According to PET-MAD-S 1.6 (machine-learned potential), tetragonal Cd₃NbAu₄ [#123] (on the lattice of Mg3NbAu4) has a shear modulus (Hill average) of 25.71 GPa, a Young's modulus (Hill average) of 72.97 GPa, an elastic constant C11 of 159.7 GPa, an elastic constant C12 of 138.6 GPa, an elastic constant C13 of 151.9 GPa and an elastic constant C33 of 162.3 GPa.
According to PBEsol, monoclinic BaVO₃ [#11] (on the lattice of SrVO3) has a shear modulus (Hill average) of 18.06 GPa, a Young's modulus (Hill average) of 51.35 GPa, a largest spin moment on one atom of 0.746 μB, a Poisson's ratio (Hill average) of 0.421, a longitudinal speed of sound in a polycrystal of 5.023 km/s and a transverse speed of sound in a polycrystal of 1.851 km/s.
At the MACE-MPA-0 (machine-learned potential) level, Sr2OsBiO6 [R-3] (on the lattice of Ba2OsBiO6) shows a shear modulus (Hill average) of 39.28 GPa, a Young's modulus (Hill average) of 103.0 GPa, an elastic constant C11 of 155.9 GPa, an elastic constant C12 of 69.97 GPa, an elastic constant C13 of 57.69 GPa and an elastic constant C33 of 142.0 GPa.
At the MACE-MPA-0 (machine-learned potential) level, monoclinic Si₃TeO₈ [#5] shows a shear modulus (Hill average) of 32.78 GPa, a Young's modulus (Hill average) of 66.94 GPa, a Poisson's ratio (Hill average) of 0.021, a longitudinal speed of sound in a polycrystal of 4.694 km/s, a transverse speed of sound in a polycrystal of 3.284 km/s and an elastic Debye temperature of 426.1 K.
At the MACE-MPA-0 (machine-learned potential) level, Na2SrO2 [P-3m1] shows a shear modulus (Hill average) of 41.31 GPa, a Young's modulus (Hill average) of 102.3 GPa, an elastic constant C11 of 121.7 GPa, an elastic constant C12 of 38.70 GPa, an elastic constant C13 of 40.07 GPa and an elastic constant C33 of 105.7 GPa.
At the MACE-MPA-0 (machine-learned potential) level, rhombohedral ZnAlSbSe [#160] shows a shear modulus (Hill average) of 22.22 GPa, a Young's modulus (Hill average) of 57.89 GPa, an elastic constant C11 of 79.93 GPa, an elastic constant C12 of 33.62 GPa, an elastic constant C13 of 28.64 GPa and an elastic constant C33 of 98.90 GPa.
According to SevenNet-l3i5 (machine-learned potential), orthorhombic Rh₂₁CoPt₂ [#71] has a shear modulus (Hill average) of 96.71 GPa, a Young's modulus (Hill average) of 258.6 GPa, a Poisson's ratio (Hill average) of 0.337, a longitudinal speed of sound in a polycrystal of 5.567 km/s, a transverse speed of sound in a polycrystal of 2.761 km/s and an elastic Debye temperature of 380.7 K.
At the r2SCAN level, SrNiBr6 [R-3] shows a shear modulus (Hill average) of 7.15 GPa, a Young's modulus (Hill average) of 19.68 GPa, an elastic constant C11 of 38.04 GPa, an elastic constant C12 of 18.59 GPa and an elastic constant C13 of 20.35 GPa.